Computed values

FeCr2O4 (I41/amd) by spin-polarised G₀W₀@HSE06 (with PBEsol+U's spin-orbit coupling added) => conduction band edge spin splitting (HSE06+G0W0 with SOC) 0.05 eV, QP band gap Eg (G0W0/HSE06, with SOC) 3.09 eV, separation between the CBM and the lowest empty d state in spin-orbit-corrected one-shot GW starting from HSE06 0.00 eV
double perovskite Ba₂NiMoO₆ by spin-polarised G₀W₀@HSE06 (with r2SCAN+U's spin-orbit coupling added) => conduction band edge spin splitting (HSE06+G0W0 with SOC) 0.00 eV, QP band gap Eg (G0W0/HSE06, with SOC) 3.98 eV, separation between the CBM and the lowest empty d state in spin-orbit-corrected one-shot GW starting from HSE06 0.00 eV